Calculations on a near-interface Ge dangling bond backed by three Ge, HfO2 on Ge(001) (0.7 Å into the Ge from interface 2, the lower (001) face of Ge against HfO2, total charge +1, reaction: Ge-H + H in a bond of the channel → bare Ge + H2) with HISS (remark: one path at one site in one model; an end point may not be fully relaxed; may include a change elsewhere in the stack; more than one step, with one saddle converged; the reactants have a lower arrangement; not checked against measurements) yield a barrier for the forward reaction of 0.93 eV.

Calculations on the Σ43 (335)[1-10] symmetric tilt grain boundary in rock-salt ZrN with GGA-PBEsol (remark: not checked against measurements) yield a work of separation, W_sep of 3.37 J/m^2.